crystal, space group, system, theory, remark, result
LiNbO3-type magnesium titanium trioxide, R3c, "native O interstitial, in the growth environment that most promotes this defect", r2SCAN with HSE06 band edges, further charges may be stable, "E_f(q = +3, EF = E_VBM) -0.15 eV; E_f(q = +2, EF = E_VBM) 0.89 eV"
AuNb2Se6, C2/m, -, r2SCAN+rVV10, -, electric field gradient Vzz at Au 14.5 ×10²¹ V/m²; electric field gradient asymmetry η at the gold nucleus 0.22; magnitude of the Au quadrupole coupling constant 191 MHz; maximum gold nuclear quadrupole resonance (NQR) frequency 96.4 MHz
discandium trisulfide (Sc2S3), C2/c, -, r2SCAN + SOC, -, intrinsic σ/τ along the most conductive axis at 600 K 1.6e-05 ×10¹⁸ per Ω m s; smallest eigenvalue of the σ/τ tensor at zero doping and 600 K 8e-06 ×10¹⁸ per Ω m s
Cr2NiRh6, Fmmm, -, r2SCAN + SOC, -, magnetocrystalline anisotropy constant 0.50 MJ/m³; E_MAE 0.12 meV per magnetic atom
Mo-Cr compound MoCr4, I4/m, -, r2SCAN + SOC, -, orbital moment per Mo atom (M ∥ c) -0.007 Bohr magnetons; orbital moment per Cr atom (M ∥ c) -0.012 Bohr magnetons; Mo orbital moment for magnetization along the a axis -0.005 Bohr magnetons; Cr orbital moment for magnetization along the a axis -0.012 Bohr magnetons
actinium cobalt iridium oxide (AcCoIrO6), P312, -, r2SCAN + SOC, -, orbital moment per Ir atom (M ∥ c) -0.011 Bohr magnetons; orbital moment per O atom (M ∥ c) 0.016 Bohr magnetons; μ_orb of Co (spins ∥ [1 −1 0]) 0.015 Bohr magnetons; μ_orb of Ir (spins ∥ [1 −1 0]) 0.027 Bohr magnetons; μ_orb of O (spins ∥ [1 −1 0]) 0.011 Bohr magnetons
inverse Heusler NiFe2Si, -, -, DFT (r2SCAN), -, real dielectric function ε1(633 nm) -0.14
zinc indium aluminum oxide (ZnInAlO4), Cmcm, -, DFT (r2SCAN), -, h⁺ polaron eff. mass 6.4 m_e
B-niobia, -, Nb-site vacancy, r2SCAN with HSE06 band edges, -, (−/0) defect level above the top of the valence band 1.46 eV
VWAl, P3m1, -, DFT (r2SCAN), -, energy above the convex hull 61 meV/atom
Fe2O(SO4)2·7H2O, P-1, -, r2SCAN + SOC, -, magnetocrystalline anisotropy constant 0.035 MJ/m³; E_MAE 0.035 meV per magnetic atom
Y-Ir-Pt-In compound Y2IrPtIn4, Amm2, -, DFT (r2SCAN), -, electric field gradient Vzz at Ir 6.82 ×10²¹ V/m²; electric field gradient asymmetry η at the iridium nucleus 0.87; magnitude of the Ir quadrupole coupling constant 135 MHz; maximum iridium nuclear quadrupole resonance (NQR) frequency 75.3 MHz; electric field gradient Vzz at Pt 8.34 ×10²¹ V/m²; electric field gradient asymmetry η at the platinum nucleus 0.35
magnesium cadmium zinc oxide (Mg6CdZnO8), P4/mmm, -, r2SCAN + SOC, -, Seebeck coefficient along a at zero doping and T = 900 K -113 μV/K; undoped thermopower at 900 K with ∇T along c -1249 μV/K
ordered Hg0.2Cd0.8Te, R3m, hole carriers, HSE06 + SOC, -, Seebeck coefficient S at T = 300 K and doping concentration 1e+21 cm⁻³ 25 μV/K
Sr-Rh-Au compound Sr3RhAu2, Pnma, -, DFT (r2SCAN), -, electric field gradient asymmetry η at the rhodium nucleus 0.13
Ba-Pt-Au-Zn compound Ba2PtAuZn, P21/m, 197Au Mössbauer parameters, DFT (r2SCAN), -, quadrupole splitting ΔEQ of Au 1.90 mm/s; electric field gradient Vzz at Au 17.9 ×10²¹ V/m²; electric field gradient asymmetry η at the gold nucleus 0.07